Computed values

crystal, symmetry, system, theory, result
orthorhombic scandium digermanide, #63, +1% biaxial strain parallel to (001), r2SCAN meta-GGA, longest distance from Sc to its first shell of neighbours 3.102 Å; strain normal to the (001) plane -0.613 %
CrB-type ScSi, Cmcm, at 7.5 GPa, r2SCAN meta-GGA, longest distance from Sc to its first shell of neighbours 2.896 Å; change in volume -6.015 %
ScCoIr2B2, Cccm, -1% biaxial strain in the (010) plane, r2SCAN meta-GGA, longest distance from Sc to its first shell of neighbours 3.063 Å; strain normal to the (010) plane 0.813 %
wolframite-type scandium tantalate, -, -1% uniaxial deformation along [010], r2SCAN meta-GGA, longest distance from Sc to its first shell of neighbours 2.169 Å; mean transverse strain 0.291 %